Computed values

rVV10 run on CdCl2-type cobalt chloride, 2D sheet, 2-layer finished: mean distance to the nearest neighbour = 2.455 Å, height between the outermost atoms = 8.402 Å, mean spacing of the layers = 5.714 Å
GGA-PBE run on MgO (magnesium oxide), slab model of the (110) surface, ≈10 Å thick, Mg → Ni substitution at the outermost Mg sites finished: mean distance to the nearest neighbour = 2.057 Å, height between the outermost atoms = 8.876 Å, distance from a replaced site to the nearest atom of the rest of the film = 2.022 Å